Simulation summary

We ran LAK on r2SCAN geometries on an O vacancy (charge +1; the missing O was bonded to 2 In, 1 Ga and 1 Zn; nearest metals Ga at 2.2 Å, Zn at 2.2 Å, In at 2.4 Å, In at 2.7 Å and In at 3.2 Å) in amorphous In-Ga-Zn oxide (In:Ga:Zn = 2:1:1) (remark: not checked against measurements; a learned potential made the glass; this form is never the stable one in HSE06) and found that its standard deviation of the whole ESR pattern from In, Ga and H hyperfine splittings is 401.8 mT, its standard deviation of the whole ESR pattern from In, Ga and H hyperfine splittings (without the nucleus that adds most) is 26.0 mT and its participation ratio of the spin (as a share of a cell of about 170 atoms) is 0.038.
When an O vacancy holding one H (charge 0; as H on metal; the missing O was bonded to 2 Ga and 1 Zn; nearest metals Ga at 1.8 Å, Ga at 1.9 Å, Zn at 2.1 Å, Zn at 3.5 Å and In at 3.7 Å) in amorphous In-Ga-Zn oxide (In:Ga:Zn = 1:4:1) is calculated with HSE06 on r2SCAN geometries (remark: not checked against measurements; a learned potential made the glass; it may ionize in a larger cell; this form is never the stable one in HSE06), the standard deviation of the whole ESR pattern from In, Ga and H hyperfine splittings is 124.3 mT, the standard deviation of the whole ESR pattern from In, Ga and H hyperfine splittings (without the nucleus that adds most) is 50.7 mT and the participation ratio of the spin (as a share of a cell of about 170 atoms) is 0.029.
We ran r2SCAN on an O vacancy with one H 3.6 Å away (charge 0; as H on metal; the missing O was bonded to 2 Ga and 1 Zn; the metals nearest to the vacant site are Ga at 1.6 Å, Ga at 1.8 Å, Zn at 2.1 Å, Ga at 3.2 Å and Ga at 3.3 Å) in amorphous oxide of Ga and Zn in the atomic ratio 2:1 (remark: not checked against measurements; a learned potential made the glass; this form is never the stable one in HSE06) and found that its standard deviation of the whole ESR pattern from In, Ga and H hyperfine splittings is 52.3 mT, its standard deviation of the whole ESR pattern from In, Ga and H hyperfine splittings (without the nucleus that adds most) is 32.1 mT and its participation ratio of the spin (as a share of a cell of about 170 atoms) is 0.048.
We ran r2SCAN on an O vacancy holding one H (charge 0; as H on metal; the missing O was bonded to 1 In and 2 Ga; nearest metals Ga at 1.8 Å, In at 2.1 Å, Ga at 2.8 Å, In at 3.5 Å and Ga at 3.7 Å) in amorphous oxide of In and Ga in the atomic ratio 1:1 (remark: not checked against measurements; a learned potential made the glass; it may ionize in a larger cell; this form is never the stable one in HSE06) and found that its standard deviation of the whole ESR pattern from In, Ga and H hyperfine splittings is 141.0 mT, its standard deviation of the whole ESR pattern from In, Ga and H hyperfine splittings (without the nucleus that adds most) is 20.6 mT and its participation ratio of the spin (as a share of a cell of about 180 atoms) is 0.022.
When an O vacancy holding one H (charge 0; as H on metal; the missing O was bonded to 2 In, 1 Ga and 1 Zn; nearest metals In at 2.1 Å, Zn at 2.2 Å, In at 2.3 Å, Ga at 3.2 Å and Ga at 3.4 Å) in a-InGaZnO₄ (cooling rate 270 K/ps) is calculated with r2SCAN (remark: not checked against measurements; a learned potential made the glass; it may ionize in a larger cell; this form is never the stable one in HSE06), the standard deviation of the whole ESR pattern from In, Ga and H hyperfine splittings is 701.2 mT, the standard deviation of the whole ESR pattern from In, Ga and H hyperfine splittings (without the nucleus that adds most) is 27.5 mT and the participation ratio of the spin (as a share of a cell of about 170 atoms) is 0.029.
When interstitial H (charge 0; with a neutral H atom or a hole on O) in amorphous oxide of Ga and Zn in the atomic ratio 5:1 is calculated with LAK on r2SCAN geometries (remark: not checked against measurements; a learned potential made the glass; such forms are almost never the stable ones), the standard deviation of the whole ESR pattern from In, Ga and H hyperfine splittings (mean over 6 sites) is 21.2 mT, the standard deviation of the whole ESR pattern from In, Ga and H hyperfine splittings (lowest of 6 sites) is 19.7 mT, the standard deviation of the whole ESR pattern from In, Ga and H hyperfine splittings (highest of 6 sites) is 22.7 mT and the scatter (1σ) of the standard deviation of the whole ESR pattern from In, Ga and H hyperfine splittings (over 6 sites) is 1.0 mT.